Computed values

lanthanum copper oxyselenide (LaCuOSe) (P4/nmm, No. 129) by r2SCAN+rVV10 → mass density 6.92 g/cm³, ΔE vs. competing phases -48 meV atom⁻¹, cohesive energy 5.73 eV per atom
Au1 Bi1 Cs2 K2 (Pmn21, No. 31) by r2SCAN+rVV10 → mass density 5.06 g/cm³, cohesive energy 2.04 eV per atom
Cu1 Ga2 Pt5 (I4/mmm, No. 139) by DFT (r2SCAN) → mass density 16.85 g/cm³, ΔE vs. competing phases 18 meV atom⁻¹, cohesive energy 5.23 eV per atom, total density of states (TDOS) at EF 0.38 per eV per atom
Co2 Gd1 P2 (I4/mmm, No. 139) by DFT (r2SCAN) → mass density 8.01 g/cm³, ΔE vs. competing phases -19 meV atom⁻¹, cohesive energy 5.06 eV per atom, total density of states (TDOS) at EF 0.30 per eV per atom
Cs2 Hg3 In1 (R-3m, No. 166) by DFT (r2SCAN) → mass density 7.65 g/cm³, ΔE vs. competing phases 75 meV atom⁻¹, cohesive energy 1.08 eV per atom, total density of states (TDOS) at EF 0.59 per eV per atom
As1 Mn2 Pd3 (P-3m1, No. 164) by DFT (r2SCAN) → mass density 9.20 g/cm³, ΔE vs. competing phases 83 meV atom⁻¹, cohesive energy 4.01 eV per atom, total density of states (TDOS) at EF 0.37 per eV per atom
Ga1 Lu1 O2 (P63mc, No. 186) by DFT (r2SCAN) → mass density 7.13 g/cm³, cohesive energy 5.63 eV per atom
Ba3MnO5 (I4/mcm) by r2SCAN+U → mass density 5.83 g/cm³